DFT results

In$_{5}$AlGa$_{2}$PAs$_{7}$ [Pm] (biaxially strained by -4.5% in the (100) plane) was studied in B3PW91, where its computed band gap equals 1.06 eV. Sn$_{3}$Ge$_{3}$C$_{2}$ [R3m] was studied in r2SCAN, where its computed band gap equals 0.00 eV.